First-principles data

Crystal  System  Method  Spin-up minus spin-down electron count in the atom's Voronoi cell [electrons]
diamond cubic Si  Cr at a substitutional site, charge -1, spin 3/2, about C3v symmetry, nucleus: Si with 4 Si at 2.34 to 2.36 Å, 5.86 Å from the atom with the most spin, mean of 3 alike  DD-PBE0 on HSE06 geometries  0.007